Calculated properties

At the WC level, tetragonal Ta3Sb4 in I4/mmm, no. 139 shows a DOS within ~0.2 eV of EF of 0.429 states/eV per atom.
According to OFR2, monoclinic Sc4PAsBi2 in P2/m, no. 10 (-3% biaxial strain in (010), no Poisson relaxation) has a computed band gap of 0.00 eV.